formula  space group  system  functional  remark  result
GaN(10-10), with one NH2 on each top Ga and one H on each top N  -  reaction NH2* + aniline → NHPh* + NH3 (surface group's replacement), 0.99 nm² cell  rev-vdW-DF2//r2SCAN+rVV10  not checked against measurements  activation barrier (from the adsorbed state) 1.51 eV; transition-state energy (relative to the separated reactants) 0.88 eV; reverse barrier (from the adsorbed products) 1.45 eV; overall barrier (largest rise from any state to a later one, desorption included) 1.51 eV
HF + Ge(OH)(GeH<sub>3</sub>)(SiH<sub>3</sub>)<sub>2</sub> → GeF(OH)(GeH<sub>3</sub>)(SiH<sub>3</sub>) + SiH<sub>4</sub> (in water)  -  1 M undissociated species in pure water, implicit solvent only  PBE0-D3(BJ)/SMD//B3LYP-D4  checked against only a few measurements; the continuum hydrates HF too weakly  Gibbs energy of reaction at 25 °C -41.4 kJ/mol
nickel monoaluminide  Pm-3m  one C atom captured by the Ni monovacancy, C coordinated by 1 Ni and 4 Al, vacancy formation energy included, C referenced to diamond and removed Ni to elemental Ni  DFT-r2SCAN  not checked against measurements  solution energy (without zero-point energy) 3.78 eV
gaseous GeH2Me2  -  -  PBE0-D3(BJ)  -  Ge-H distance (centre to ligand) 1.535 Å; Ge-C distance (centre to ligand) 1.948 Å; intrinsic atomic orbital charge on the central Ge 0.69 e; Bader charge on the central Ge 1.49 e
amorphous Ga-Zn oxide (Ga:Zn = 1:1)  -  Ga atom (neighbours O at 1.86, 1.87, 1.91 and 2.01 Å; nearest metal Zn at 2.91 Å; 5.91 Å from the defect) at an O vacancy holding one H (charge 0; as H on metal; the missing O was bonded to 2 Ga and 1 Zn; nearest metals Ga at 1.8 Å, Zn at 2.0 Å, Ga at 2.9 Å, Zn at 3.0 Å and Zn at 3.1 Å)  HSE06 on r2SCAN geometries  a learned potential made the glass; this form is never the stable one in HSE06  net s spin on the atom (in its PAW sphere) 0.003 electrons; net p spin on the atom (in its PAW sphere) 0.003 electrons; net d spin on the atom (in its PAW sphere) 0.001 electrons
S-covered Ni(111) at a coverage of 4.8 S atoms/nm², starting from the clean surface  -  removal of one surface atom as Ni(g), 0.62 nm² surface cell  RPBE//r2SCAN+rVV10  not checked against measurements; an upper bound; its electronic state is in doubt  removal energy (at the easiest site found, with any ligands taken from the surface) 5.06 eV
isolated neutral Fe–Zr atom pair  -  lowest-energy state found, ratio of the interatomic potential to the unscreened nuclear repulsion  scalar-relativistic r2SCAN  not checked against measurements; r2SCAN's free Zr atom has a configuration that isn't the lowest in CCSD(T)  screening function (1.5 Å apart) 0.000137; screening function (1.6 Å apart) -0.000126; screening function (1.8 Å apart) -0.000330
gas-phase reaction InCpMe2 → InMe2 + Cp  -  -  r2SCAN-D4//PBE0-D3(BJ)  not checked against measurements  bond dissociation enthalpy at 298 K 240.9 kJ/mol
gaseous Nb(OH)2  -  name: dihydroxoniobium  ωB97M-V//ωB97X-D3(BJ)  not checked against measurements  vertical ionization energy 6.97 eV; adiabatic ionization energy 6.91 eV; vertical electron affinity 0.45 eV; adiabatic electron affinity 0.51 eV; anion vertical detachment energy 0.48 eV
the gas-phase dissociative electron attachment e⁻ + SnMe2F → SnMe2 + F⁻  -  -  r2SCAN-D4//ωB97X-D3(BJ)  not checked against measurements  thermochemical threshold energy at 0 K 0.93 eV
gaseous AlBr3(NCMe)  -  name: (acetonitrile)tribromoaluminium  ωB97X-D3(BJ)  -  Hirshfeld charge on the Al atom 0.35 e; Hirshfeld charge on each Br atom -0.23 e; Hirshfeld charge on the acetonitrile ligand 0.33 e
interstitial Cu in amorphous Sc<sub>2</sub>O<sub>3</sub>  -  ground-state site in each structural model, averaged over models  DFT-r2SCAN  not checked against measurements; a learned potential made the glass  transition level above valence band (+2/+1) 1.54 eV; transition level above valence band (+1/-1) 3.45 eV
CoAl  Pm-3m  free-standing 0.71 nm thick (100) film, 5 atomic layers, both faces Al-terminated  DFT-PBEsol  -  density of states at the Fermi level 0.564 states/(eV atom)
anatase titania  I4<sub>1</sub>/amd  Mg<sub>Ti</sub>–F<sub>O</sub> pair, energetically preferred configuration in each charge state  DD-r2SCAN  not checked against measurements  relaxation volume (charge -1, Fermi level at the valence band top) 3.5 Å³; relaxation volume (charge -1, Fermi level at the conduction band bottom) 3.7 Å³; slope of the formation energy with tensile biaxial strain in the (001) plane (charge -1, Fermi level at the valence band top) -133 meV/%; slope of the formation energy with tensile strain under uniaxial stress along [100] (charge -1, Fermi level at the valence band top, minimum over orientations) -73 meV/%; slope of the formation energy with tensile strain under uniaxial stress along [100] (charge -1, Fermi level at the valence band top, maximum over orientations) -34 meV/%
dissociative (e,2e) reaction of gas-phase Ti(O)H leading to neutral TiH and the O⁺ ion  -  -  PBE0-D3(BJ)//ωB97X-D3(BJ)  not checked against measurements  thermochemical threshold energy at 0 K 20.58 eV
hcp Ru(0001) / 4 atomic planes of fcc Al(111) / hcp Ru(0001) junction  -  ordered bottom → top, strained ≤2.8%, close-packed directions in parallel  RPBE  the same calculation in r2SCAN missed its lab check; an idealized interface  work of adhesion (between the Al and the upper Ru) 4.09 J/m²
monoclinic hafnia  -  H<sub>i</sub>–H<sub>i</sub> pair, spin-polarized, total moment 1 μB at charge state -1 and 0 μB at charge state -2, not the lowest-energy structure but a metastable one at charge state -1  HISS  one charge is never the lowest (negative U); it has rearranged away from the named sites; the pair isn't bound at some charges; the host also self-traps holes; such values missed their lab check  emission width at 0 K (hole capture at charge -2) 0.56 eV
amorphous multicomponent oxide with In, Ga and Zn cations in a mole ratio of 4:2:3  -  O atom (bonded to 2 In and 2 Zn at 1.93 to 2.24 Å), melt-quench model no. 1, without defects  LAK on r2SCAN geometries  such values missed their lab check; a learned potential made the glass  quadrupole coupling C_Q of ¹⁷O -1.92 MHz
one adsorbed rhodium atom on the (110) surface of Rh  -  -  transition-state theory on r2SCAN+rVV10 with PBEsol's prefactor  this method missed its lab check on barriers; functionals disagree on its spin; the slab's magnetism may be an artefact; the prefactor is assumed, and may be tenfold off  rate per path of exchange with a surface atom (25 °C) 0.048 s⁻¹; rate per path of exchange with a surface atom (100 °C) 25 s⁻¹; rate per path of exchange with a surface atom (250 °C) 30000 s⁻¹; rate per path of exchange with a surface atom (400 °C) 1.5e+06 s⁻¹
bare Cu(111)  -  reaction AlMe3 → C3H8Al* + H* (by C-H scission; AlMe3 = trimethylaluminium) at a full inhibitor layer of acetic acid (bound by AcOH → C2H3O2* + ½ H2; 6.7 per nm²), less one molecule per cell,, 1.48 nm² cell  r2SCAN+rVV10  not checked against measurements; the inhibitors move aside, over an unknown barrier  transition-state energy (relative to the separated reactants) 0.30 eV; activation barrier (from the adsorbed state) 1.55 eV; shift of the transition-state energy by the inhibitor (inhibited less uninhibited surface, each at its best site) 0.39 eV; reaction energy (from the separated reactants to the adsorbed products) -0.78 eV
amorphous Al<sub>2</sub>O<sub>3</sub> surface with an OH density of 7.2 nm⁻²  -  reaction O-H* + MoCp2H2 → O-MoH2(C5H5)* + CpH (MoCp2H2 = bis(cyclopentadienyl)dihydridomolybdenum) at a full inhibitor layer of acetylacetone (enol) (bound by Hacac + OH* → C5H7O2* + H2O; 3.6 per nm²), A = 1.11 nm², P = 10 Pa  transition-state theory on HSE06-D3(BJ)//r2SCAN+rVV10  not checked against measurements; from a constrained structure, not a true saddle; one patch of a glass that a learned potential made; the slab has a lower form; with estimated vibrations  Arrhenius activation energy of the reaction from the adsorbed state (250 °C) 5.00 eV; log10 of the rate constant of the reaction from the adsorbed state in s⁻¹ (250 °C) -35.9; log10 of the reaction probability per collision (250 °C) -47.6
an isolated pair of neutral Nb and Tl atoms  -  lowest electronic state found, relative to the separate atoms  scalar-relativistic PBE0  not checked against measurements; lacks spin-orbit coupling, which matters here  interaction energy (1.1 Å apart) 181.4 eV; interaction energy (1.2 Å apart) 120.0 eV; interaction energy (1.3 Å apart) 80.68 eV; interaction energy (1.4 Å apart) 54.46 eV; interaction energy (1.5 Å apart) 36.80 eV; interaction energy (1.6 Å apart) 24.80 eV
Si4O5N2 on Si(001)  -  Si dangling bond (backed by three Si, a centre of the Pb family) near the interface, 0.9 Å into the Si from interface 1, total charge 0, reaction: Si• + HF → Si-F + H  RPBE  one path at one site in one model; the released atom ends up bonded, not free; not checked against measurements  energy of the initial state relative to the neutral dangling bond alone and HF in the gas 1.06 eV; energy of the final state relative to the neutral dangling bond alone and HF in the gas 0.39 eV; reaction energy from separated reactants to separated products 1.11 eV
SiON wet-etch step in which HF<sub>2</sub>⁻ cleaves the Si-N bond of the model cluster Si(OSiH<sub>3</sub>)<sub>3</sub>-NHSiH<sub>3</sub> in water  -  3 additional explicit water molecules, 1 M etchant, associative mechanism  ωB97M-V/SMD//B3LYP-D4  this method missed its lab check; the change with temperature is unreliable; ωB97M-V's Si-N barriers are far below those from measured etch rates  Gibbs energy barrier at 80 °C (largest rise from the reactants or any minimum reached first) 57.1 kJ/mol; log10 of the Eyring rate per bond in s⁻¹ (80 °C, 1 mol/L of etchant) 4.4